Simulation summary

- MoS2: monolayer MoS2 with 2 C and 2 H added, and 2 S removed, structure d21174: PBEsol net change in energy since the start -0.22 eV
- Si: silicon with 1 C and 2 N added, and 1 Si removed, structure 0b1008: PBEsol net change in energy since the start -0.28 eV
- HfO2: polar orthorhombic HfO2 with 1 O, 1 Y and 2 H added, and 1 Hf removed, in charge state +1, structure 3b2c73: r2SCAN net change in energy since the start -0.46 eV
- TiN: the TiN(001) surface with 2 O and 1 H added, and 1 N removed, structure 85b89c: PBEsol net change in energy since the start 0.43 eV